compound & case & theory & remark & result \\
\hline
H interstitial near the amorphous HfO$_{2}$/monolayer WS$_{2}$ interface & 0.4 Å into the monolayer WS2 from interface 2, bonded to 1 O at charge +1, bonded to 1 Hf at charge -1 & HISS & one site in one model; the same calculation in HSE06 missed its lab check & spacing of the (q/q−1) and (q+1/q) charge transition levels, U_eff = ε(q/q−1) − ε(q+1/q), at q = 0 -3.47 eV \\
SiO2 on Si(001) (model 3) & Si dangling bond (backed by three Si, a model of the Pb1 centre) near the interface, 1.1 Å into the Si from interface 1 & TASK & one site in one model; the same calculation in HSE06 failed its lab check & spacing of the (q/q−1) and (q+1/q) charge transition levels, U_eff = ε(q/q−1) − ε(q+1/q), at q = 0 1.09 eV \\
an interstitial O2 molecule in amorphous In-Ga-Zn oxide (In:Ga:Zn = 10:1:1) & at a site beside a void where it rests at charge 0 as a triplet O2 molecule, with O bonded to no metal, and O bonded to In at 2.43 Å & HSE06 (relaxed in HSE06) & a learned potential made the glass; not checked against measurements, and a related check on crystals missed; one site in one model & effective correlation energy U_eff 0.33 eV \\
an N vacancy near the interface of pseudomorphic Al0.25Ga0.75N on GaN(0001) & 4.2 Å into the GaN from interface 1, the Ga face, (0001), of GaN against Al0.25Ga0.75N, at a site bonded to 4 Ga & HSE06 hybrid DFT & one site in one model; this method missed its lab check & spacing of the (q/q−1) and (q+1/q) charge transition levels, U_eff = ε(q/q−1) − ε(q+1/q), at q = +2 -0.10 eV; spacing of the (q/q−1) and (q+1/q) charge transition levels, U_eff = ε(q/q−1) − ε(q+1/q), at q = +1 2.68 eV; spacing of the (q/q−1) and (q+1/q) charge transition levels, U_eff = ε(q/q−1) − ε(q+1/q), at q = 0 0.06 eV \\
one N atom replacing one O atom in amorphous In-Ga-Zn oxide (In:Ga:Zn atomic ratio 2:2:1) & at an O site originally bonded to Ga at 1.79 Å, In at 2.10 Å, In at 2.12 Å & DD-PBE0 & a learned potential made the glass; not checked against measurements, and a related check on crystals missed; a single hole may be bound too weakly; one site in one model & effective correlation energy U_eff 1.32 eV \\
near-interfacial oxygen vacancy in the Al$_{2}$O$_{3}$/GaN(0001) system & 3.8 Å into the amorphous Al2O3 from interface 2, the N face, (000-1), of GaN against Al2O3, at a site bonded to 4 Al & r2SCAN meta-GGA & one site in one model; not converged with the cell's size; a lower structure may be missing; the same calculation in HSE06 missed its lab check & spacing of the (q/q−1) and (q+1/q) charge transition levels, U_eff = ε(q/q−1) − ε(q+1/q), at q = +1 -0.38 eV \\
substitutional carbon on the silicon site in the vicinity of the polar-face 4H-SiC/SiO$_{2}$ interface & 1.4 Å into the 4H-SiC from interface 2, the C face, (000-1), of 4H-SiC against SiO2, at a site bonded to 4 C & TASK & one site in one model; includes a wider rearrangement of the stack; the same calculation in HSE06 missed its lab check & spacing of the (q/q−1) and (q+1/q) charge transition levels, U_eff = ε(q/q−1) − ε(q+1/q), at q = +1 -1.18 eV; spacing of the (q/q−1) and (q+1/q) charge transition levels, U_eff = ε(q/q−1) − ε(q+1/q), at q = -1 -0.13 eV \\
interstitial O atom in the vicinity of the a-Al$_{2}$O$_{3}$/a-InGaZnO$_{4}$ interface & 0.8 Å into the amorphous InGaZnO4 from interface 1, bonded to 1 O at charge +2, bonded to 1 Al + 1 Ga + 1 Zn at charge -2 & HISS & one site in one model; the same calculation in HSE06 missed its lab check & spacing of the (q/q−1) and (q+1/q) charge transition levels, U_eff = ε(q/q−1) − ε(q+1/q), at q = +1 0.48 eV \\
interstitial O in amorphous In-Zn oxide (In:Zn = 5:1) & at a site where it rests at charge 0 as a peroxide ion, with O bonded to In at 2.16 Å, In at 2.24 Å, and O bonded to In at 2.16 Å, In at 2.28 Å & r2SCAN meta-GGA & a learned potential made the glass; not checked against measurements, and a related check on crystals missed; a single hole may be bound too weakly; one site in one model; includes a lasting rearrangement of the glass & effective correlation energy U_eff -0.42 eV \\
amorphous gallium zinc oxide (1:5 Ga:Zn) with one O replaced by N & at an O site originally bonded to Zn at 1.89 Å, Zn at 1.94 Å, Zn at 1.96 Å, Zn at 2.19 Å & HSE06 (relaxed in HSE06) & a learned potential made the glass; not checked against measurements, and a related check on crystals missed; one site in one model & effective correlation energy U_eff 0.00 eV \\
V_O defect in the interface region of a-ZrO$_{2}$ on a-Al$_{2}$O$_{3}$ & 4.1 Å into the amorphous ZrO2 from interface 2, at a site bonded to 3 Zr & r2SCAN meta-GGA & one site in one model; not converged with the cell's size; a lower structure may be missing; the same calculation in HSE06 missed its lab check & spacing of the (q/q−1) and (q+1/q) charge transition levels, U_eff = ε(q/q−1) − ε(q+1/q), at q = +1 0.05 eV \\
V_N defect in the interface region of a-Al$_{2}$O$_{3}$ on a-Si$_{3}$N$_{4}$ & 0.2 Å into the amorphous Si3N4 from interface 2, at a site bonded to 2 Al + 2 Si & r2SCAN meta-GGA & one site in one model; the same calculation in HSE06 missed its lab check & spacing of the (q/q−1) and (q+1/q) charge transition levels, U_eff = ε(q/q−1) − ε(q+1/q), at q = 0 0.69 eV \\
single O$_{2}$ molecule in an interstitial position in amorphous 1:2 In-Ga oxide & mean over sites beside voids & DD-PBE0 & a learned potential made the glass; not checked against measurements, and a related check on crystals missed & effective correlation energy U_eff 0.32 eV \\
interstitial H near the interface of Al2O3 on As-terminated In0.5Ga0.5As(001) & 1.2 Å into the In0.5Ga0.5As from interface 2, the lower As-terminated (001) face of In0.5Ga0.5As against Al2O3, bonded to 1 As at charge +1, bonded to 1 As at charge -1 & HISS & one site in one model; includes a wider rearrangement of the stack; the same calculation in HSE06 missed its lab check & spacing of the (q/q−1) and (q+1/q) charge transition levels, U_eff = ε(q/q−1) − ε(q+1/q), at q = 0 -0.70 eV \\
one N atom replacing one O atom in amorphous In-Ga-Zn oxide (In:Ga:Zn atomic ratio 5:1:6) & at an O site originally bonded to Zn at 1.91 Å, Zn at 1.93 Å, Zn at 1.94 Å, Zn at 1.98 Å & HISS & a learned potential made the glass; not checked against measurements, and a related check on crystals missed; a single hole may be bound too weakly; one site in one model & effective correlation energy U_eff 0.43 eV \\
oxygen interstitial defect in a-Ga-Zn-O, Ga/Zn = 5/1 & at a site where it rests at charge 0 as a peroxide ion, with O bonded to Ga at 1.90 Å, and O bonded to Ga at 1.92 Å, Ga at 2.01 Å & DD-PBE0 & a learned potential made the glass; not checked against measurements, and a related check on crystals missed; a single hole may be bound too weakly; one site in one model & effective correlation energy U_eff -0.90 eV \\